Relaxed structures from a DFT study of these cases:
- a 2-atom Zn cluster on α-cristobalite SiO2(101) with 2.4 OSiMe3 and 2.4 OH per nm²
- a single Zn adatom on α-cristobalite SiO2(101) with 2.4 OSiMe3 and 2.4 OH per nm²
- a 3-atom Zn cluster on α-cristobalite SiO2(101) with 2.4 OSiMe3 and 2.4 OH per nm²
- a 4-atom Zn cluster on α-cristobalite SiO2(101) with 2.4 OSiMe3 and 2.4 OH per nm²
- a 5-atom Zn cluster on α-cristobalite SiO2(101) with 2.4 OSiMe3 and 2.4 OH per nm²
- a 6-atom Zn cluster on α-cristobalite SiO2(101) with 2.4 OSiMe3 and 2.4 OH per nm²

They can include metastable forms and reference structures, such as a clean host or a free molecule. Learned potentials proposed many of the starting structures, and made any amorphous part.

A slab (C12H48O64Si36Zn5), relaxed in PBEsol with the first 40 atoms held:
165
Lattice="12.8567 0 0 -2.0524 12.6918 0 0 0 30.6" pbc="T T F"
H 7.08 2.814 2
H 3.353 5.987 2
H -0.375 9.16 2
H 8.755 12.333 2
H 1.73 0.184 2.474
H 10.859 3.357 2.474
H 7.132 6.53 2.474
H 3.405 9.703 2.474
O 5.86 1.102 3.332
O 2.133 4.275 3.332
O 11.262 7.448 3.332
O 7.535 10.621 3.332
Si 6.589 2.542 3.355
Si 2.862 5.715 3.355
Si -0.866 8.888 3.355
Si 8.264 12.061 3.355
Si 2.254 0.294 3.843
O 9.266 0.518 3.774
Si 11.383 3.467 3.843
O 5.539 3.691 3.774
Si 7.656 6.64 3.843
O 1.812 6.864 3.774
Si 3.929 9.813 3.843
O 10.942 10.037 3.774
O 0 2.816 3.898
O 9.129 5.989 3.898
O 5.402 9.162 3.898
O 1.675 12.335 3.898
Si 5.232 0.017 4.345
O 2.383 1.84 4.29
Si 1.505 3.19 4.345
O 11.512 5.013 4.29
Si 10.634 6.363 4.345
O 7.785 8.186 4.29
Si 6.907 9.536 4.345
O 4.058 11.358 4.29
O 7.806 2.577 4.414
O 4.078 5.75 4.414
O 0.351 8.923 4.414
O 9.48 12.096 4.414
Si 1.65 8.069 4.848
Si 9.105 1.72 4.851
O 10.416 2.671 4.883
Si 5.379 4.89 4.861
O 6.688 5.845 4.883
O 2.964 9.015 4.882
Si 10.78 11.234 4.866
O -0.768 12.192 4.881
O 5.3 0.633 5.848
O 10.684 6.986 5.845
O 1.509 3.796 5.865
O 6.956 10.147 5.856
O 8.87 1.126 6.337
O 1.405 7.496 6.34
O 5.175 4.3 6.359
O 10.584 10.646 6.366
O 2.151 11.393 7.241
Si 4.869 0.176 7.342
O 0.49 1.883 7.341
O 9.643 5.052 7.28
O 5.927 8.203 7.284
Si 1.131 3.37 7.389
Si 10.28 6.543 7.351
Si 6.546 9.699 7.361
O 3.647 6.947 7.613
O 11.093 0.567 7.667
O 7.38 3.781 7.748
Si 9.592 1.157 7.787
Si 5.86 4.329 7.832
Si 2.149 7.534 7.777
O -0.092 10.106 7.791
O 3.751 1.2 7.915
O 9.158 7.555 7.937
Si -1.606 10.676 7.851
O 5.419 10.705 7.955
O 0.037 4.37 8.059
Si 12.54 0.882 8.336
O 2.442 3.43 8.341
Si 8.873 4.065 8.318
O 11.571 6.613 8.324
Si 5.094 7.235 8.287
Si 1.407 10.431 8.324
O 6.132 0.218 8.356
O 9.682 2.661 8.394
O 2.227 9.03 8.411
O 7.811 9.764 8.369
O 5.891 5.833 8.452
O -1.546 12.184 8.456
O 8.741 0.23 8.798
O 5.022 3.371 8.833
O 1.33 6.587 8.792
Si 3.654 2.498 8.884
Si -0.051 5.748 8.926
Si 9.034 8.848 8.917
O 10.388 9.74 8.851
Si 5.337 12.031 8.894
O 12.413 1.477 9.848
O 8.884 4.646 9.837
O 4.956 7.858 9.785
O 1.443 11.076 9.82
H 12.008 2.356 9.937
H 4.598 8.76 9.858
H 1.111 11.984 9.923
H 8.498 5.523 9.997
O 3.391 1.968 10.386
O 8.773 8.336 10.416
O 5.154 11.593 10.436
O -0.262 5.464 10.504
H 0.26 8.602 10.541
H 11.403 8.317 10.926
H 7.63 2.037 11.064
H 5.908 1.582 11.16
C -0.429 8.23 11.316
H 2.486 6.705 11.375
H 0.997 3.713 11.489
H 9.83 0.111 11.621
H 4.106 4.784 11.571
C 6.884 1.485 11.659
H 6.412 9.792 11.664
Si 0.039 6.498 11.806
H 7.331 5.885 11.896
H 5.818 8.138 11.91
Si 5.346 12.4 11.897
H 0.723 2.031 12.001
Si 3.134 2.497 11.955
Si 8.281 8.177 12
H 9.098 5.787 12.129
C 1.343 2.925 12.175
H 5.328 3.638 12.182
C 1.85 6.501 12.25
H -0.332 8.913 12.177
C 6.574 8.867 12.235
C 4.274 3.946 12.264
C 8.195 6.355 12.396
C 7.135 12.413 12.427
H 6.822 1.986 12.645
H 2.168 5.551 12.704
H 3.23 11.41 12.727
H 7.513 11.427 12.73
H 2.962 0.19 12.847
H 9.66 10.099 12.769
H 2.031 7.3 12.989
H 4.603 0.833 13.112
C 3.536 1.094 13.108
H 10.833 5.909 13.102
H 10.469 8.558 13.141
C 9.493 9.063 13.104
C 4.263 11.485 13.101
H 1.17 3.268 13.211
H 9.291 0.401 13.292
H 4.102 4.331 13.294
C -0.936 5.842 13.251
H 6.411 9.083 13.303
H 4.64 10.463 13.258
H -0.685 4.785 13.434
H 8.031 6.229 13.481
H 3.255 1.378 14.138
H 9.092 9.101 14.13
H 4.239 11.99 14.083
H -0.683 6.409 14.161
Zn 8.323 3.33 14.636
Zn 4.793 6.553 14.929
Zn 5.883 4.153 15.344
Zn 6.554 1.596 15.798
Zn 3.255 4.482 15.765

A slab (C12H48O64Si36Zn5), relaxed in rev-vdW-DF2 with the first 40 atoms held:
165
Lattice="12.8567 0 0 -2.0524 12.6918 0 0 0 30.6" pbc="T T F"
H 7.08 2.814 2
H 3.353 5.987 2
H -0.375 9.16 2
H 8.755 12.333 2
H 1.73 0.184 2.474
H 10.859 3.357 2.474
H 7.132 6.53 2.474
H 3.405 9.703 2.474
O 5.86 1.102 3.332
O 2.133 4.275 3.332
O 11.262 7.448 3.332
O 7.535 10.621 3.332
Si 6.589 2.542 3.355
Si 2.862 5.715 3.355
Si -0.866 8.888 3.355
Si 8.264 12.061 3.355
Si 2.254 0.294 3.843
O 9.266 0.518 3.774
Si 11.383 3.467 3.843
O 5.539 3.691 3.774
Si 7.656 6.64 3.843
O 1.812 6.864 3.774
Si 3.929 9.813 3.843
O 10.942 10.037 3.774
O 0 2.816 3.898
O 9.129 5.989 3.898
O 5.402 9.162 3.898
O 1.675 12.335 3.898
Si 5.232 0.017 4.345
O 2.383 1.84 4.29
Si 1.505 3.19 4.345
O 11.512 5.013 4.29
Si 10.634 6.363 4.345
O 7.785 8.186 4.29
Si 6.907 9.536 4.345
O 4.058 11.358 4.29
O 7.806 2.577 4.414
O 4.078 5.75 4.414
O 0.351 8.923 4.414
O 9.48 12.096 4.414
Si 9.104 1.718 4.854
O 10.418 2.671 4.894
Si 5.378 4.887 4.866
O 6.689 5.846 4.893
Si 1.649 8.066 4.856
O 2.965 9.016 4.892
Si 10.779 11.231 4.874
O -0.766 12.192 4.892
O 5.288 0.641 5.847
O 10.677 7.006 5.84
O 1.51 3.808 5.865
O 6.949 10.155 5.857
O 8.864 1.104 6.334
O 1.404 7.476 6.345
O 5.172 4.28 6.36
O 10.582 10.626 6.372
Si 4.818 0.202 7.338
O 0.451 1.899 7.33
O 9.589 5.079 7.254
Si 10.23 6.574 7.339
O 5.862 8.228 7.278
O 2.095 11.413 7.25
Si 1.092 3.391 7.385
Si 6.491 9.725 7.357
O 11.083 0.519 7.685
O 3.628 6.891 7.661
Si 9.59 1.145 7.785
O 7.372 3.727 7.772
Si 5.86 4.313 7.836
Si 2.136 7.516 7.792
O -0.111 10.055 7.836
O 3.693 1.242 7.874
O 9.101 7.599 7.898
Si -1.619 10.661 7.866
O 5.359 10.751 7.919
O -0.02 4.404 8.015
Si 12.536 0.872 8.335
Si 8.877 4.055 8.303
O 11.507 6.644 8.338
Si 5.09 7.217 8.296
Si 1.396 10.417 8.339
O 6.073 0.26 8.368
O 9.722 2.667 8.353
O 2.382 3.461 8.374
O 5.935 5.834 8.423
O 2.251 9.03 8.393
O 7.734 9.79 8.4
O -1.518 12.186 8.438
O 8.699 0.259 8.801
O 4.982 3.39 8.839
O 1.274 6.609 8.812
Si 3.608 2.517 8.881
Si -0.11 5.762 8.917
Si 8.971 8.867 8.92
O 10.326 9.767 8.869
Si 5.285 12.063 8.883
O 8.916 4.636 9.827
O 4.984 7.824 9.808
O 1.451 11.05 9.845
O 12.417 1.464 9.852
H 4.563 8.694 9.918
H 11.978 2.325 9.965
H 8.475 5.483 10.007
H 1.088 11.943 9.981
O 3.363 1.962 10.383
O 8.709 8.313 10.409
O 5.111 11.629 10.431
O -0.327 5.448 10.491
H 0.091 8.586 10.522
H 7.685 2.103 10.87
H 11.238 8.289 10.901
H 5.962 1.679 10.99
H 3.944 4.92 11.258
C -0.599 8.218 11.296
H 0.921 3.659 11.433
H 9.848 0.182 11.459
C 6.933 1.605 11.5
H 2.343 6.774 11.459
H 6.329 9.803 11.464
H 7.011 5.936 11.627
H 5.281 3.896 11.828
Si -0.11 6.489 11.807
Si 5.366 12.52 11.841
Si 3.15 2.628 11.914
C 4.228 4.161 12.004
Si 8.121 8.133 11.964
H 0.775 2.015 12.092
H 5.656 8.298 12.115
H -0.513 8.909 12.15
C 1.335 2.959 12.171
H 8.698 5.665 12.161
C 6.49 9.006 12.2
C 7.819 6.313 12.277
C 1.688 6.565 12.319
C 7.183 12.514 12.302
H 6.874 2.177 12.44
H 7.558 11.528 12.604
H 2.032 5.644 12.804
H 3.25 11.624 12.762
H 10.646 5.741 12.929
H 9.625 9.881 12.902
H 3.203 0.385 12.979
H 4.158 4.636 12.997
H 1.815 7.39 13.04
H 9.397 0.516 13.146
C 4.286 11.696 13.125
H 4.76 1.214 13.217
C 3.674 1.361 13.18
H 1.166 3.373 13.177
C 11.712 5.777 13.191
H 10.293 8.265 13.219
C 9.365 8.844 13.168
H 6.46 9.452 13.204
H 7.462 6.197 13.314
H 4.637 10.675 13.33
H 12.034 4.749 13.417
H 11.818 6.372 14.111
H 4.28 12.249 14.077
H 3.343 1.686 14.18
H 8.919 8.858 14.176
Zn 8.444 3.25 14.779
Zn 4.758 6.888 15.208
Zn 5.857 4.261 15.442
Zn 3.038 4.593 15.784
Zn 6.532 1.657 16.391

A slab (C12H48O64Si36Zn5), relaxed in PBEsol with the first 40 atoms held:
165
Lattice="12.8567 0 0 -2.0524 12.6918 0 0 0 30.6" pbc="T T F"
H 7.08 2.814 2
H 3.353 5.987 2
H -0.375 9.16 2
H 8.755 12.333 2
H 1.73 0.184 2.474
H 10.859 3.357 2.474
H 7.132 6.53 2.474
H 3.405 9.703 2.474
O 5.86 1.102 3.332
O 2.133 4.275 3.332
O 11.262 7.448 3.332
O 7.535 10.621 3.332
Si 6.589 2.542 3.355
Si 2.862 5.715 3.355
Si -0.866 8.888 3.355
Si 8.264 12.061 3.355
Si 2.254 0.294 3.843
O 9.266 0.518 3.774
Si 11.383 3.467 3.843
O 5.539 3.691 3.774
Si 7.656 6.64 3.843
O 1.812 6.864 3.774
Si 3.929 9.813 3.843
O 10.942 10.037 3.774
O 0 2.816 3.898
O 9.129 5.989 3.898
O 5.402 9.162 3.898
O 1.675 12.335 3.898
Si 5.232 0.017 4.345
O 2.383 1.84 4.29
Si 1.505 3.19 4.345
O 11.512 5.013 4.29
Si 10.634 6.363 4.345
O 7.785 8.186 4.29
Si 6.907 9.536 4.345
O 4.058 11.358 4.29
O 7.806 2.577 4.414
O 4.078 5.75 4.414
O 0.351 8.923 4.414
O 9.48 12.096 4.414
Si 9.105 1.72 4.848
O 10.417 2.671 4.883
Si 5.379 4.89 4.86
O 6.688 5.846 4.882
Si 1.65 8.069 4.85
O 2.964 9.016 4.882
Si 10.78 11.234 4.866
O -0.768 12.191 4.882
O 10.681 6.99 5.844
O 5.293 0.629 5.851
O 1.52 3.795 5.864
O 6.948 10.149 5.857
O 8.87 1.121 6.331
O 1.409 7.497 6.343
O 5.176 4.298 6.356
O 10.583 10.643 6.366
Si 4.87 0.176 7.348
O 0.51 1.87 7.333
O 9.639 5.049 7.258
Si 10.277 6.538 7.348
O 5.915 8.205 7.278
O 2.151 11.391 7.26
Si 1.141 3.362 7.385
Si 6.538 9.698 7.362
O 11.103 0.569 7.65
O 3.643 6.944 7.633
O 7.383 3.776 7.744
Si 9.601 1.155 7.774
Si 5.865 4.329 7.827
Si 2.142 7.528 7.787
O -0.095 10.099 7.795
O 3.756 1.197 7.931
O 9.157 7.545 7.947
Si -1.611 10.666 7.852
O 0.035 4.357 8.039
O 5.417 10.701 7.975
Si 12.546 0.879 8.326
O 2.445 3.428 8.346
Si 8.88 4.062 8.304
O 11.568 6.598 8.321
Si 5.097 7.233 8.291
Si 1.4 10.427 8.337
O 6.141 0.221 8.352
O 9.693 2.66 8.376
O 5.902 5.835 8.443
O 2.214 9.023 8.427
O 7.808 9.757 8.364
O -1.552 12.174 8.46
O 8.756 0.225 8.785
O 5.027 3.375 8.83
O 1.32 6.576 8.794
Si 3.661 2.502 8.895
Si -0.056 5.726 8.918
Si 9.024 8.84 8.924
O 10.381 9.732 8.855
Si 5.345 12.039 8.899
O 12.419 1.474 9.838
O 8.908 4.64 9.822
O 4.982 7.854 9.792
O 1.419 11.074 9.833
H 12.045 2.367 9.937
H 4.602 8.745 9.875
H 1.19 12.017 9.917
H 8.471 5.489 10.005
O 3.409 1.985 10.4
O 8.753 8.341 10.426
O -0.271 5.407 10.487
O 5.17 11.642 10.454
H 0.167 8.553 10.562
H 7.769 2.105 10.911
H 11.306 8.245 10.937
H 6.055 1.677 11.137
C -0.525 8.16 11.324
H 9.967 0.151 11.388
H 0.994 3.649 11.533
H 2.405 6.754 11.472
C 7.059 1.595 11.582
H 4.063 4.837 11.55
H 6.382 9.796 11.601
H 7.146 5.872 11.698
Si -0.038 6.43 11.812
Zn -1.43 11.711 11.867
Si 5.501 12.511 11.859
Si 3.187 2.529 11.973
Si 8.191 8.113 11.981
H 5.722 8.199 12.012
H 0.797 1.957 12.051
H 5.341 3.729 12.112
H 8.879 5.677 12.11
C 1.378 2.88 12.22
C 4.285 4.012 12.245
H -0.43 8.818 12.21
C 6.531 8.911 12.238
C 7.329 12.457 12.238
C 7.98 6.285 12.294
C 1.753 6.48 12.316
H 7.06 2.147 12.537
H 7.686 11.444 12.476
H 2.104 5.526 12.735
H 3.184 0.195 12.809
H 9.621 9.91 12.937
H 3.448 11.571 12.892
H 10.713 5.769 12.992
H 9.594 0.409 13.108
H 4.762 0.966 13.12
C 3.677 1.139 13.106
H 1.869 7.254 13.097
C 11.792 5.737 13.202
H 10.384 8.32 13.18
C 9.42 8.849 13.176
C 4.499 11.689 13.2
H 1.193 3.214 13.255
H 4.165 4.398 13.271
H 6.444 9.221 13.292
H 12.069 4.688 13.395
H 7.703 6.152 13.354
H 4.897 10.687 13.419
H 3.356 1.356 14.138
H -0.879 6.312 14.127
Zn -0.38 10.816 14.097
H 4.517 12.274 14.134
H 9.011 8.811 14.199
Zn 1.868 9.838 14.921
Zn -0.342 8.908 15.86
Zn 0.455 11.252 16.515

A slab (C12H48O64Si36Zn5), relaxed in rev-vdW-DF2 with the first 40 atoms held:
165
Lattice="12.8567 0 0 -2.0524 12.6918 0 0 0 30.6" pbc="T T F"
H 7.08 2.814 2
H 3.353 5.987 2
H -0.375 9.16 2
H 8.755 12.333 2
H 1.73 0.184 2.474
H 10.859 3.357 2.474
H 7.132 6.53 2.474
H 3.405 9.703 2.474
O 5.86 1.102 3.332
O 2.133 4.275 3.332
O 11.262 7.448 3.332
O 7.535 10.621 3.332
Si 6.589 2.542 3.355
Si 2.862 5.715 3.355
Si -0.866 8.888 3.355
Si 8.264 12.061 3.355
Si 2.254 0.294 3.843
O 9.266 0.518 3.774
Si 11.383 3.467 3.843
O 5.539 3.691 3.774
Si 7.656 6.64 3.843
O 1.812 6.864 3.774
Si 3.929 9.813 3.843
O 10.942 10.037 3.774
O 0 2.816 3.898
O 9.129 5.989 3.898
O 5.402 9.162 3.898
O 1.675 12.335 3.898
Si 5.232 0.017 4.345
O 2.383 1.84 4.29
Si 1.505 3.19 4.345
O 11.512 5.013 4.29
Si 10.634 6.363 4.345
O 7.785 8.186 4.29
Si 6.907 9.536 4.345
O 4.058 11.358 4.29
O 7.806 2.577 4.414
O 4.078 5.75 4.414
O 0.351 8.923 4.414
O 9.48 12.096 4.414
Si 9.104 1.718 4.852
O 10.418 2.671 4.893
Si 5.378 4.888 4.866
O 6.689 5.846 4.893
Si 1.649 8.065 4.858
O 2.965 9.016 4.893
Si 10.779 11.23 4.874
O -0.766 12.191 4.892
O 5.283 0.637 5.85
O 10.675 7.011 5.839
O 1.529 3.812 5.86
O 6.933 10.156 5.86
O 8.861 1.102 6.328
O 1.406 7.475 6.348
O 5.174 4.277 6.358
O 10.584 10.623 6.372
O 9.58 5.079 7.229
Si 4.824 0.198 7.343
O 0.471 1.885 7.296
Si 10.228 6.569 7.336
O 5.852 8.231 7.287
O 2.106 11.406 7.27
Si 1.103 3.381 7.372
Si 6.485 9.727 7.365
O 11.091 0.523 7.662
O 3.622 6.883 7.678
Si 9.598 1.147 7.771
O 7.373 3.72 7.778
Si 5.861 4.31 7.834
Si 2.129 7.505 7.801
O -0.111 10.057 7.848
O 3.695 1.232 7.885
O 9.104 7.591 7.913
Si -1.621 10.657 7.868
O -0.023 4.386 7.983
O 5.361 10.747 7.957
Si 12.544 0.877 8.309
O 9.734 2.67 8.335
Si 8.883 4.055 8.288
O 11.504 6.622 8.337
Si 5.088 7.212 8.303
O 6.082 0.267 8.367
O 2.379 3.449 8.379
O 5.94 5.832 8.419
O 2.239 9.015 8.411
O 7.74 9.789 8.394
Si 1.398 10.411 8.354
O -1.525 12.184 8.439
O 8.716 0.26 8.791
O 4.981 3.39 8.837
O 1.264 6.59 8.813
Si 3.611 2.512 8.888
Si -0.115 5.731 8.904
Si 8.968 8.864 8.927
O 10.326 9.763 8.875
Si 5.294 12.08 8.897
O 12.425 1.496 9.817
O 8.946 4.644 9.808
O 4.996 7.807 9.821
H 12.01 2.37 9.915
H 4.548 8.662 9.945
O 1.449 11.04 9.862
H 8.46 5.462 10.003
H 1.171 11.965 9.989
O 3.374 1.962 10.392
O 8.694 8.329 10.422
O -0.333 5.365 10.465
O 5.127 11.704 10.462
H 0.002 8.5 10.562
H 7.817 2.189 10.777
H 11.142 8.176 10.909
H 6.097 1.799 11.005
H 3.873 4.954 11.241
H 9.972 0.247 11.281
C -0.699 8.105 11.315
H 6.847 5.958 11.405
H 6.297 9.821 11.405
C 7.094 1.721 11.463
H 0.907 3.587 11.477
H 2.248 6.763 11.586
H 5.257 3.971 11.77
Si -0.2 6.376 11.815
Si 5.511 12.635 11.82
Si 3.179 2.64 11.923
Si 8.029 8.086 11.941
Zn -1.559 11.721 11.873
C 4.203 4.207 11.98
H 0.827 1.94 12.14
H 8.456 5.585 12.114
C 7.6 6.275 12.148
C 1.356 2.904 12.21
H 5.584 8.406 12.207
H -0.631 8.77 12.192
C 6.461 9.07 12.189
C 7.355 12.572 12.151
H 7.095 2.317 12.389
C 1.569 6.489 12.409
H 7.714 11.562 12.391
H 10.517 5.546 12.786
H 1.935 5.564 12.87
H 3.467 11.777 12.931
H 3.41 0.397 12.976
H 9.651 0.533 13.005
H 4.154 4.68 12.973
C 11.563 5.604 13.119
H 7.127 6.156 13.138
H 9.553 9.686 13.084
C 3.793 1.409 13.184
H 4.887 1.359 13.223
H 1.183 3.312 13.219
H 1.628 7.289 13.167
H 10.19 8.032 13.235
C 9.271 8.629 13.232
H 6.515 9.592 13.157
C 4.519 11.902 13.224
H 11.901 4.579 13.337
H 4.903 10.913 13.507
H 11.597 6.178 14.059
H 4.549 12.543 14.118
H 3.433 1.692 14.186
H 8.811 8.547 14.231
Zn -0.319 10.808 14.187
Zn 1.972 9.699 15.038
Zn -0.369 8.866 16.055
Zn 0.586 11.295 16.675

A slab (C12H48O64Si36Zn6), relaxed in r2SCAN+rVV10 with the first 40 atoms held:
166
Lattice="12.8567 0 0 -2.0524 12.6918 0 0 0 30.6" pbc="T T F"
H 7.08 2.814 2
H 3.353 5.987 2
H -0.375 9.16 2
H 8.755 12.333 2
H 1.73 0.184 2.474
H 10.859 3.357 2.474
H 7.132 6.53 2.474
H 3.405 9.703 2.474
O 5.86 1.102 3.332
O 2.133 4.275 3.332
O 11.262 7.448 3.332
O 7.535 10.621 3.332
Si 6.589 2.542 3.355
Si 2.862 5.715 3.355
Si -0.866 8.888 3.355
Si 8.264 12.061 3.355
Si 2.254 0.294 3.843
O 9.266 0.518 3.774
Si 11.383 3.467 3.843
O 5.539 3.691 3.774
Si 7.656 6.64 3.843
O 1.812 6.864 3.774
Si 3.929 9.813 3.843
O 10.942 10.037 3.774
O 0 2.816 3.898
O 9.129 5.989 3.898
O 5.402 9.162 3.898
O 1.675 12.335 3.898
Si 5.232 0.017 4.345
O 2.383 1.84 4.29
Si 1.505 3.19 4.345
O 11.512 5.013 4.29
Si 10.634 6.363 4.345
O 7.785 8.186 4.29
Si 6.907 9.536 4.345
O 4.058 11.358 4.29
O 7.806 2.577 4.414
O 4.078 5.75 4.414
O 0.351 8.923 4.414
O 9.48 12.096 4.414
Si 9.104 1.724 4.832
Si 5.377 4.891 4.845
Si 1.649 8.067 4.841
O 10.411 2.671 4.864
O 6.68 5.845 4.864
O 2.955 9.018 4.864
Si 10.777 11.236 4.853
O -0.774 12.188 4.865
O 5.274 0.64 5.833
O 1.544 3.8 5.845
O 10.688 6.996 5.83
O 6.91 10.146 5.852
O 8.879 1.129 6.307
O 5.182 4.286 6.327
O 1.44 7.48 6.328
O 10.573 10.645 6.342
O 9.591 5.072 7.199
O 2.118 11.421 7.241
Si 4.838 0.203 7.321
O 0.504 1.883 7.29
Si 1.133 3.369 7.346
Si 10.243 6.548 7.315
O 5.841 8.245 7.288
Si 6.492 9.722 7.357
O 11.101 0.587 7.631
Si 9.607 1.175 7.74
O 7.373 3.752 7.735
O 3.617 6.933 7.732
Si 5.866 4.323 7.79
Si 2.12 7.521 7.789
O -0.124 10.107 7.767
Si -1.637 10.673 7.825
O 3.73 1.227 7.889
O 0.022 4.386 7.929
O 9.135 7.573 7.88
O 5.403 10.742 7.986
Si 8.873 4.07 8.25
O 6.112 0.252 8.304
Si 12.552 0.889 8.281
O 9.702 2.685 8.319
O 2.409 3.436 8.332
O 11.51 6.575 8.31
Si 5.102 7.222 8.301
O 7.772 9.76 8.335
Si 1.372 10.427 8.275
O 5.935 5.838 8.355
O 2.186 9.035 8.372
O -1.561 12.182 8.408
O 8.736 0.262 8.729
O 4.995 3.398 8.778
O 1.245 6.605 8.777
O 10.344 9.744 8.807
Si 3.639 2.523 8.854
Si -0.097 5.707 8.857
Si 8.995 8.85 8.868
Si 5.319 12.101 8.865
O 8.919 4.689 9.746
O 12.442 1.5 9.777
O 5.104 7.774 9.822
O 1.402 11.055 9.783
H 12.077 2.383 9.89
H 8.381 5.464 9.937
H 1.037 11.934 9.938
H 4.53 8.505 10.086
O 3.403 2.013 10.359
O -0.302 5.274 10.388
O 8.731 8.325 10.355
O 5.136 11.822 10.438
H 7.717 2.277 10.516
H -0.06 8.295 10.628
H 11.059 8.036 10.811
H 6.05 1.891 10.947
H 3.493 5.059 11.01
H 9.975 0.613 11.128
H 6.641 6.148 11.09
H 6.397 9.91 11.134
C 7.082 1.858 11.301
C -0.836 7.922 11.307
H 0.798 3.418 11.499
H 5.007 4.305 11.519
Zn 2.66 9.663 11.626
Si 7.623 0.123 11.719
Si 3.156 2.733 11.847
C 3.949 4.417 11.769
Si -0.439 6.171 11.791
Si 7.978 8.107 11.818
C 7.31 6.371 11.925
C 9.47 0.133 11.969
H 0.925 1.737 12.015
H 8.073 5.596 12.002
C 6.588 9.319 12.03
H 1.969 6.657 12.109
H 7.846 11.83 12.09
H 7.169 2.522 12.166
C 1.328 2.741 12.17
H 10.186 5.224 12.248
H -0.83 8.577 12.183
H 5.66 8.796 12.279
H 3.887 4.942 12.725
C 1.167 6.243 12.727
C 11.133 5.274 12.788
H 6.697 6.304 12.83
H 6.811 10.005 12.848
H 9.713 0.709 12.867
H 11.471 4.246 12.949
H 3.687 0.638 13.03
H 3.609 12.097 13.043
C 3.972 1.688 13.146
H 5.058 1.752 13.128
H 1.497 5.283 13.121
H 9.643 9.418 13.08
H 1.112 3.032 13.201
H 10.026 7.699 13.197
C 9.21 8.418 13.175
C 4.687 12.145 13.214
H 5.032 11.139 13.46
Zn -0.829 11.483 13.512
H 1.022 6.92 13.576
H 10.958 5.723 13.768
Zn 1.401 10.128 13.831
H 6.902 0.087 14.089
H 3.633 2.001 14.138
H 8.697 8.375 14.141
Zn 3.478 8.569 14.205
Zn -0.694 9.535 15.237
Zn 0.591 11.743 15.69
